LuFe2CoC (P4/mmm); r²SCAN+rVV10; magnetic moment 1.14 μ_B/atom
orthorhombic Mn2FePd6 (Fmmm, #69); MACE-MPA-0 (machine-learned potential) (remark: not the ground state); lowest zone-center optical phonon frequency (negative if imaginary) 104.4 1/cm
Zr4NiPt3Ge4 (Pm), +1.5% uniaxial strain along [010]; r2SCAN; longest center-to-vertex distance in the Pt coordination polyhedron 3.170 Å; average transverse strain -0.466 %
monoclinic C14H10N4S4 (C2/m, #12); rVV10; volume per atom 11.0 Å³/atom
monoclinic MgYPd4SnPb (C2/m, #12), under 5 GPa; r2SCAN; volume per atom 17.8 Å³/atom
orthorhombic Ni3Li (Pmm2, #25); LDA; magnetocrystalline anisotropy K per atom (K > 0 for an easy axis) 0.005 meV per atom; MAE per unit volume (positive for easy-axis anisotropy) 0.081 MJ/m³; orbital magnetic moment of the most magnetic element 0.031 μ_B; Hill-averaged Poisson ratio 0.321; longitudinal wave velocity of the polycrystalline aggregate 5.894 km/s; polycrystalline shear wave velocity 3.027 km/s
cubic Rb2RuI6 (Fm-3m, #225); PBEsol+DMFT; calculated band gap 0.34 eV
tetragonal LiAlS2 (I-42d, #122); PET-OMat-S (machine-learned potential); volume per atom 20.1 Å³/atom